We ran r²SCAN ΔSCF on HSE06 geometries on a Si atom (bonded to 3 C at 1.87 to 1.93 Å and 1 Si at 2.51 Å; 1.9 Å from the defect's centre; 5.4 Å into the 4H-SiC from the interface) at a C vacancy (charge -2; 5.6 Å into the 4H-SiC from the interface) in a stack of SiO2 on 4H-SiC(1-100) (remark: atoms' shifts narrowly missed their lab check; one small model of the interface; the frozen core made Si's shifts 12% too large in test molecules) and found that its Si 2p binding energy shift with respect to the average in the interior of defect-free 4H-SiC is -1.92 eV.
We ran PBEsol ΔSCF on HSE06 geometries on a Si atom (bonded to 1 F at 1.60 Å, 1 O at 1.65 Å, 1 Si at 2.31 Å and 1 Ge at 2.33 Å; bonded to the added F; 0.7 Å into the Si0.75Ge0.25 from the Si0.75Ge0.25/SiO2 interface at the channel's upper face) at a Si dangling bond (backed by one Ge, one O and one Si) with added F (charge 0; 0.2 Å into the Si0.75Ge0.25 from the Si0.75Ge0.25/SiO2 interface at the channel's upper face) in a stack of HfO2/SiO2 bilayer on (001)-oriented Si0.75Ge0.25 epitaxially strained to the Si lattice (remark: atoms' shifts narrowly missed their lab check; one small model of the interface; the alloy is an ordered stand-in; the frozen core made Si's shifts 12% too large in test molecules) and found that its Si 2p binding energy shift referenced to the average in the interior of defect-free Si0.75Ge0.25 is 1.70 eV, its initial-state component of the Si 2p binding-energy shift, referenced to the average peak position inside the pristine Si0.75Ge0.25 is 0.96 eV and its contribution of final-state effects to the silicon 2p XPS peak shift from the mean position inside the Si0.75Ge0.25 without the defect is 0.74 eV.
When antisite Si on the Hf sublattice paired with antisite Si on the Hf sublattice in zircon-type hafnium silicate (charge -2, atom: Si with 3 O at 1.70 to 1.77 Å and 1 Si at 2.36 Å, part of the defect) is calculated with r²SCAN ΔSCF (remark: such values missed their lab check; the frozen core may make Si's shifts 10 to 20% too large), the change in silicon 2p binding energy from its perfect-crystal value is -0.58 eV, the initial-state term of ΔE_B(Si 2p) (defective minus perfect crystal) is -0.33 eV and the screening contribution to the Si 2p binding-energy shift with respect to the pristine crystal is -0.25 eV.
We ran r²SCAN ΔSCF on HSE06 geometries on a Si atom (bonded to 3 O at 1.65 to 1.66 Å and 1 Si at 2.49 Å; 1.4 Å from the defect's centre; 2.8 Å into the amorphous SiO2 from the Si/SiO2 interface at the channel's lower face) at an O vacancy (charge 0; 1.7 Å into the amorphous SiO2 from the SiO2/Hf0.5Zr0.5O2 interface nearest the channel's lower face) in a stack of Hf0.5Zr0.5O2/SiO2 gate stack on Si(001) (remark: atoms' shifts narrowly missed their lab check; one small model of the interface; a final state kept from drawing electrons into an empty level; the frozen core made Si's shifts 12% too large in test molecules; includes this model's interface dipole) and found that its Si 2p core-level shift relative to the mean binding energy inside defect-free Si is 3.69 eV.